Calculated properties

When an In atom (bonded to 5 O; to 6 O without the defect; 2.92 Å from the defect) at an O vacancy (charge +2; the missing O was bonded to 1 In and 2 Ga; nearest metals Ga at 1.9 Å, In at 2.0 Å, Ga at 2.2 Å, In at 2.9 Å and Ga at 3.6 Å) in a-In–Ga–Zn–O with cation ratio In:Ga:Zn = 2:3:1 is calculated with HSE06 on r2SCAN geometries (remark: such values missed their lab check, which had only other elements; a learned potential made the glass; includes a lasting rearrangement of the glass), the quadrupole coupling C_Q of ¹¹⁵In is -96 MHz.
When an In atom (bonded to 5 O; 2.58 Å from the defect) at an O vacancy (charge +2; the missing O was bonded to 2 In and 2 Zn; nearest metals Zn at 2.3 Å, Zn at 2.4 Å, In at 2.5 Å, In at 2.6 Å and Zn at 2.9 Å) in amorphous In-Zn oxide (In:Zn = 1:3) is calculated with r2SCAN meta-GGA (remark: such values missed their lab check, which had only other elements; a learned potential made the glass), the quadrupole coupling C_Q of ¹¹⁵In is -274 MHz and the field-gradient asymmetry η is 0.45.
When an In atom (bonded to 5 O at 2.04 to 2.24 Å) in a-In–Ga–Zn–O with cation ratio In:Ga:Zn = 1:3:2 (quenched structure 8, no defects) is calculated with r2SCAN with semicore states (remark: such values missed their lab check, which had only other elements; a learned potential made the glass), the quadrupole coupling C_Q of ¹¹⁵In is 289 MHz.
We ran r2SCAN meta-GGA on an In atom (bonded to 5 O; 3.06 Å from the defect) at interstitial H (charge -1; as H on metal; nearest metals Zn at 1.6 Å, Ga at 1.8 Å, In at 3.1 Å, In at 3.3 Å and In at 3.3 Å) in a-In–Ga–Zn–O with cation ratio In:Ga:Zn = 3:1:1 (remark: such values missed their lab check, which had only other elements; a learned potential made the glass; usually not the lowest form at this charge) and found that its quadrupole coupling C_Q of ¹¹⁵In is 232 MHz and its field-gradient asymmetry η is 0.69.
When an In atom (bonded to 5 O; 3.94 Å from the defect) at an O vacancy with one H 2.1 Å away (charge -1; as H on metal; the missing O was bonded to 2 In, 1 Ga and 1 Zn; the metals nearest to the vacant site are In at 1.3 Å, In at 2.1 Å, Ga at 2.3 Å, Zn at 2.7 Å and Ga at 3.4 Å) in InGaZnO4 (amorphous, quench rate = 3 K/ps) is calculated with HSE06 on r2SCAN geometries (remark: such values missed their lab check, which had only other elements; a learned potential made the glass; metals trap two of the electrons, and in HSE06 such forms are almost never as stable as charge +1), the quadrupole coupling C_Q of ¹¹⁵In is 176 MHz.
We ran r2SCAN meta-GGA on an In atom (bonded to 6 O; 3.89 Å from the defect) at interstitial H (charge -1; as H on metal; nearest metals In at 1.9 Å, In at 2.0 Å, Zn at 2.5 Å, In at 3.0 Å and In at 3.6 Å) in a-In–Ga–Zn–O with cation ratio In:Ga:Zn = 10:1:1 (remark: such values missed their lab check, which had only other elements; a learned potential made the glass; usually not the lowest form at this charge; the sign means little, as η is near 1) and found that its quadrupole coupling C_Q of ¹¹⁵In is -169 MHz and its field-gradient asymmetry η is 0.97.
We ran HSE06 on r2SCAN geometries on an In atom (with a share of the trapped electrons; neighbours O at 2.15, 2.23, 2.29 and 2.31 Å; nearest metal Zn at 2.72 Å; 1.51 Å from the defect) at an O vacancy (charge 0; the missing O was bonded to 2 In and 2 Zn; nearest metals In at 1.5 Å, Zn at 1.8 Å, Zn at 2.2 Å, Ga at 3.0 Å and In at 3.1 Å) in a-In–Ga–Zn–O with cation ratio In:Ga:Zn = 1:1:4 (remark: such values missed their lab check, which had only other elements; a learned potential made the glass) and found that its quadrupole coupling C_Q of ¹¹⁵In is -261 MHz and its field-gradient asymmetry η is 0.57.
We ran LAK on r2SCAN geometries on an In atom (neighbours O at 2.13, 2.17, 2.19, 2.22 and 2.33 Å; H at 1.91 Å; nearest metal In at 3.25 Å; 1.91 Å from the defect) at an O vacancy holding one H (charge +1; as H on metal; the missing O was bonded to 4 In; nearest metals In at 2.1 Å, In at 2.1 Å, In at 2.4 Å, In at 2.5 Å and In at 3.5 Å) in In2O3 in the amorphous state (remark: such values missed their lab check, which had only other elements; a learned potential made the glass) and found that its quadrupole coupling C_Q of ¹¹⁵In is -153 MHz and its field-gradient asymmetry η is 0.78.
We ran LAK on r2SCAN geometries on an In atom (bonded to 5 O; 3.47 Å from the defect) at an O vacancy (charge +2; the missing O was bonded to 4 In; nearest metals In at 2.5 Å, In at 2.6 Å, In at 2.7 Å, In at 2.8 Å and Ga at 2.9 Å) in amorphous InGaO_x (In/Ga = 3/1) (remark: such values missed their lab check, which had only other elements; a learned potential made the glass) and found that its quadrupole coupling C_Q of ¹¹⁵In is -144 MHz.
We ran LAK on r2SCAN geometries on an In atom (bonded to 4 O and 2 H; to 5 O without the defect; 1.94 Å from the defect) at an O vacancy holding two H (charge 0; as two H on metals; the missing O was bonded to 3 In and 1 Ga; nearest metals In at 1.9 Å, In at 2.1 Å, Ga at 2.4 Å, In at 2.5 Å and In at 3.9 Å) in amorphous In-Ga oxide (In:Ga = 1:1) (remark: such values missed their lab check, which had only other elements; a learned potential made the glass) and found that its quadrupole coupling C_Q of ¹¹⁵In is -237 MHz.
When an In atom (bonded to 7 O at 2.07 to 2.44 Å) in a-In–Ga–Zn–O with cation ratio In:Ga:Zn = 2:1:1 (quenched structure 8, no defects) is calculated with r2SCAN with semicore states (remark: such values missed their lab check, which had only other elements; a learned potential made the glass; the sign means little, as η is near 1), the quadrupole coupling C_Q of ¹¹⁵In is -267 MHz.
When an In atom (bonded to 6 O; 3.66 Å from the defect) at interstitial H (charge +1; as a hydroxyl; nearest metals In at 2.4 Å, In at 2.4 Å, In at 2.7 Å, Ga at 2.7 Å and Ga at 2.9 Å) in amorphous InGaO_x (In/Ga = 2/1) is calculated with HSE06 on r2SCAN geometries (remark: such values missed their lab check, which had only other elements; a learned potential made the glass), the quadrupole coupling C_Q of ¹¹⁵In is 160 MHz.
When an In atom (bonded to 4 O; 3.61 Å from the defect) at an O vacancy with one H 2.1 Å away (charge -1; as H on metal; the missing O was bonded to 3 In and 1 Zn; the metals nearest to the vacant site are Zn at 1.7 Å, In at 1.7 Å, In at 2.1 Å, In at 2.6 Å and Zn at 3.6 Å) in amorphous In-Ga-Zn oxide (In:Ga:Zn = 2:1:2) is calculated with HSE06 on r2SCAN geometries (remark: such values missed their lab check, which had only other elements; a learned potential made the glass; it may ionize in a larger cell; metals trap two of the electrons, and in HSE06 such forms are almost never as stable as charge +1), the quadrupole coupling C_Q of ¹¹⁵In is -298 MHz.
When an In atom (bonded to 4 O; to 5 O without the defect; 3.33 Å from the defect) at interstitial H (charge -1; as a hydroxyl; nearest metals In at 2.5 Å, In at 2.7 Å, In at 2.8 Å, In at 3.2 Å and In at 3.3 Å) in a-In–Ga–Zn–O with cation ratio In:Ga:Zn = 4:1:1 is calculated with HSE06 on r2SCAN geometries (remark: such values missed their lab check, which had only other elements; a learned potential made the glass; metals trap two of the electrons, and in HSE06 such forms are almost never as stable as charge +1; includes a lasting rearrangement of the glass), the quadrupole coupling C_Q of ¹¹⁵In is -270 MHz.
We ran HSE06 on r2SCAN geometries on an In atom (bonded to 5 O; to 6 O without the defect; 2.50 Å from the defect) at an O vacancy (charge 0; the missing O was bonded to 2 In and 2 Zn; nearest metals In at 1.5 Å, Zn at 1.9 Å, Zn at 2.4 Å, In at 2.5 Å and Zn at 2.9 Å) in amorphous InZnO_x (In/Zn = 1/2) (remark: such values missed their lab check, which had only other elements; a learned potential made the glass; includes a lasting rearrangement of the glass) and found that its quadrupole coupling C_Q of ¹¹⁵In is 249 MHz.
We ran r2SCAN meta-GGA on an In atom (bonded to 6 O; 3.15 Å from the defect) at an O vacancy with one H 3.1 Å away (charge -1; as H on metal; the missing O was bonded to 1 In, 1 Ga and 2 Zn; the metals nearest to the vacant site are In at 1.7 Å, In at 2.1 Å, Zn at 2.2 Å, Ga at 2.7 Å and Zn at 3.2 Å) in a-In–Ga–Zn–O with cation ratio In:Ga:Zn = 1:1:2 (remark: such values missed their lab check, which had only other elements; a learned potential made the glass; metals trap two of the electrons, and in HSE06 such forms are almost never as stable as charge +1; includes a lasting rearrangement of the glass) and found that its quadrupole coupling C_Q of ¹¹⁵In is -268 MHz and its field-gradient asymmetry η is 0.75.